Simulation summary

| compound | symmetry | theory | result |
|---|---|---|---|
| intermetallic Mg5Au6Zn | Immm | r²SCAN | minimum gold–zinc bond distance d_min 2.74 Å; minimum magnesium–gold bond distance d_min 2.78 Å |
| LiBaPuO3 | P21/m | r²SCAN | minimum lithium–oxygen bond distance d_min 1.88 Å; minimum plutonium–oxygen bond distance d_min 2.31 Å; minimum barium–oxygen bond distance d_min 2.74 Å |
| Th2Zn | I4/mcm | r²SCAN | nearest-neighbour Zn–Zn distance 2.76 Å; minimum thorium–zinc bond distance d_min 3.19 Å |
| Np(PO4)F | Pnma | r2SCAN+U | minimum phosphorus–oxygen bond distance d_min 1.51 Å; minimum neptunium–oxygen bond distance d_min 2.21 Å; minimum neptunium–fluorine bond distance d_min 2.24 Å |
| Rb2C6O4Br2·2H2O | P2_1/c | r2SCAN+rVV10 | minimum hydrogen–oxygen bond distance d_min 0.97 Å; minimum carbon–oxygen bond distance d_min 1.25 Å; nearest-neighbour C–C distance 1.40 Å; minimum carbon–bromine bond distance d_min 1.90 Å; minimum rubidium–oxygen bond distance d_min 2.82 Å |
| Ca8Ru3N8 (calcium ruthenium nitride) | C2/m | r²SCAN | minimum ruthenium–nitrogen bond distance d_min 1.81 Å; minimum calcium–nitrogen bond distance d_min 2.39 Å |
| C5H9BCl3CuNO3 | Cc | r2SCAN+rVV10 | minimum hydrogen–oxygen bond distance d_min 0.97 Å; minimum nitrogen–hydrogen bond distance d_min 1.03 Å; minimum hydrogen–carbon bond distance d_min 1.08 Å; minimum boron–oxygen bond distance d_min 1.35 Å; nearest-neighbour C–C distance 1.38 Å; minimum copper–oxygen bond distance d_min 1.98 Å |
| C28H46Li2N4 | P-1 | r2SCAN+rVV10 | minimum carbon–hydrogen bond distance d_min 1.08 Å; nearest-neighbour C–C distance 1.37 Å; minimum carbon–nitrogen bond distance d_min 1.46 Å; minimum lithium–nitrogen bond distance d_min 2.11 Å |
| Mg6AuGa | I4/mmm | r²SCAN | minimum magnesium–gold bond distance d_min 2.87 Å; minimum magnesium–gallium bond distance d_min 2.87 Å; nearest-neighbour Mg–Mg distance 2.99 Å |
| Cu2(SeO3)2·H2O | P21/c | r²SCAN | minimum hydrogen–oxygen bond distance d_min 0.98 Å; minimum selenium–oxygen bond distance d_min 1.69 Å; minimum copper–oxygen bond distance d_min 1.92 Å |
| Sr5Ga2As6 (strontium gallium arsenide) | Pbam | r2SCAN+rVV10 | minimum gallium–arsenic bond distance d_min 2.48 Å; nearest-neighbour As–As distance 2.50 Å; minimum strontium–arsenic bond distance d_min 3.11 Å |
| Tl3AsSeS3 | P6_3 | r2SCAN+rVV10 | minimum arsenic–sulfur bond distance d_min 2.17 Å; minimum arsenic–selenium bond distance d_min 2.33 Å; minimum thallium–sulfur bond distance d_min 3.01 Å |
| Cu15Nb2V3Se20 | P-42m | r²SCAN | minimum vanadium–selenium bond distance d_min 2.35 Å; minimum copper–selenium bond distance d_min 2.40 Å; minimum niobium–selenium bond distance d_min 2.45 Å |
| YAlSi (yttrium aluminum silicide) | P-6m2 | r²SCAN | minimum aluminum–silicon bond distance d_min 2.40 Å; minimum yttrium–aluminum bond distance d_min 3.13 Å |
| La3PuO6 (lanthanum plutonium oxide) | R-3 | r2SCAN+U | minimum plutonium–oxygen bond distance d_min 2.35 Å; minimum lanthanum–oxygen bond distance d_min 2.38 Å |
| Sr4BiO(PO4)3 | P2_1/m | r²SCAN | minimum phosphorus–oxygen bond distance d_min 1.53 Å; minimum bismuth–oxygen bond distance d_min 2.02 Å; minimum strontium–oxygen bond distance d_min 2.43 Å |
| La5Sn2Sb (lanthanum tin antimonide) | I4/mcm | r²SCAN | minimum lanthanum–tin bond distance d_min 3.27 Å; minimum lanthanum–antimony bond distance d_min 3.54 Å |
| YCuSnSe3 (yttrium copper tin selenide) | P2_1/m | r²SCAN | minimum copper–selenium bond distance d_min 2.49 Å; minimum yttrium–selenium bond distance d_min 2.82 Å; minimum tin–selenium bond distance d_min 3.08 Å |
| intermetallic Mg3In5Ga3 | P-62m | r²SCAN | nearest-neighbour Ga–Ga distance 2.64 Å; minimum magnesium–gallium bond distance d_min 2.78 Å; minimum indium–gallium bond distance d_min 2.88 Å; nearest-neighbour In–In distance 3.07 Å |
| KMnInBr4 | P21/m | r2SCAN+U+rVV10 | minimum manganese–bromine bond distance d_min 2.49 Å; minimum indium–bromine bond distance d_min 3.25 Å; minimum potassium–bromine bond distance d_min 3.27 Å |
| Na8PaO6 | R-3 | r2SCAN+rVV10 | minimum protactinium–oxygen bond distance d_min 2.21 Å; minimum sodium–oxygen bond distance d_min 2.27 Å |
| Y4GeAsSe2 | P2/m | r²SCAN | minimum yttrium–germanium bond distance d_min 2.84 Å; minimum yttrium–arsenic bond distance d_min 2.87 Å; minimum yttrium–selenium bond distance d_min 2.95 Å |
| C8H8CuN2O6 | P2_1/c | r2SCAN+rVV10 | minimum hydrogen–oxygen bond distance d_min 1.02 Å; minimum hydrogen–carbon bond distance d_min 1.09 Å; minimum nitrogen–carbon bond distance d_min 1.15 Å; minimum carbon–oxygen bond distance d_min 1.25 Å; minimum copper–oxygen bond distance d_min 1.91 Å |
| RbCuCoCl4 (rubidium copper cobalt chloride) | P2_1/m | r2SCAN+U+rVV10 | minimum copper–chlorine bond distance d_min 2.22 Å; minimum cobalt–chlorine bond distance d_min 2.26 Å; minimum rubidium–chlorine bond distance d_min 3.20 Å |
| ErZn3P3 | P63/mmc | r²SCAN | minimum zinc–phosphorus bond distance d_min 2.28 Å; minimum erbium–phosphorus bond distance d_min 2.82 Å |
| Na2NpSbSe4 | P2/m | r2SCAN+rVV10 | minimum antimony–selenium bond distance d_min 2.90 Å; minimum neptunium–selenium bond distance d_min 2.93 Å; minimum sodium–selenium bond distance d_min 3.00 Å |
| Cs4PuCl7 (cesium plutonium chloride) | C2/m | r2SCAN+rVV10 | minimum plutonium–chlorine bond distance d_min 2.67 Å; minimum cesium–chlorine bond distance d_min 3.19 Å |
| Zr2TaRu | Imm2 | r²SCAN | minimum tantalum–ruthenium bond distance d_min 2.70 Å; minimum zirconium–ruthenium bond distance d_min 2.84 Å |
| LaCoCuSi2 | I-4m2 | r²SCAN | minimum cobalt–silicon bond distance d_min 2.39 Å; minimum copper–silicon bond distance d_min 2.39 Å; minimum lanthanum–silicon bond distance d_min 3.17 Å |
| Zr2WGe2 | P4/mbm | r²SCAN | nearest-neighbour Ge–Ge distance 2.54 Å; minimum tungsten–germanium bond distance d_min 2.66 Å; minimum zirconium–germanium bond distance d_min 2.68 Å |
| TlCuNpS3 (thallium copper neptunium sulfide) | Cmcm | r²SCAN | minimum copper–sulfur bond distance d_min 2.29 Å; minimum neptunium–sulfur bond distance d_min 2.71 Å; minimum thallium–sulfur bond distance d_min 3.27 Å |
| LaHI2 | R3m | r2SCAN+rVV10 | minimum lanthanum–hydrogen bond distance d_min 2.43 Å; minimum lanthanum–iodine bond distance d_min 3.27 Å |